Computed values

When orthorhombic strontium gallate (Ama2, No. 40) is calculated with r²SCAN, the m*$_{DOS}$ (electrons) is 0.38 m₀, the effective density of states in the conduction band at 300 K is 5.9e+18 cm⁻³, the energy difference between the first and second conduction bands is 1.98 eV, the hole effective mass is 1.7 m₀, the hole DOS mass m$_{dh}$ is 1.8 m₀ and the effective density of states for holes at T = 300 K is 6.2e+19 cm⁻³. We ran r2SCAN+rVV10 on Nd4S3Br6 (C2/c) and found that its m*$_{DOS}$ (electrons) is 3.4 m₀, its effective density of states in the conduction band at 300 K is 1.6e+20 cm⁻³, its energy difference between the first and second conduction bands is 0.00 eV, its hole effective mass is 4.9 m₀, its hole DOS mass m$_{dh}$ is 6.2 m₀ and its effective density of states for holes at T = 300 K is 3.8e+20 cm⁻³. We ran r2SCAN+U on monoclinic VSrSi$_2$O$_6$ (C2/c, No. 15) and found that its m*$_{DOS}$ (electrons) is 0.44 m₀, its effective density of states in the conduction band at 300 K is 7.4e+18 cm⁻³, its energy distance to the next-lowest conduction band with the same spin orientation is 1.07 eV, its hole effective mass is 41 m₀, its hole DOS mass m$_{dh}$ is 22 m₀ and its effective density of states for holes at T = 300 K is 2.5e+21 cm⁻³. We ran r²SCAN on HgCr(SeO4)2 (C2/m) and found that its m*$_{DOS}$ (electrons) is 3.9 m₀, its effective density of states in the conduction band at 300 K is 1.9e+20 cm⁻³, its energy distance to the next-lowest conduction band with the same spin orientation is 1.24 eV, its hole effective mass is 2.5 m₀, its hole DOS mass m$_{dh}$ is 3.5 m₀ and its effective density of states for holes at T = 300 K is 1.7e+20 cm⁻³.